{"formula": "Si(100)-(2×1), with one H on each dimer atom", "case": "etch step H2O2(g) → H2O (near the surface, with no covalent bond to it) + O (on the site's own Si and its neighbour Si), with the surface's Si-Si (the named bond) parted (the first reaction of H2O2 near the Si-Si dimer bond of (*O)(*Si)(*SiH)SiH; O inserted in one of its back bonds), 1.18 nm² cell", "xc": "r²SCAN+rVV10", "O-O distance at the transition state, a bond that the reaction breaks [Å]": 1.71, "lower bound on the barrier's imaginary frequency along the reaction coordinate at the transition state [cm-1]": 344}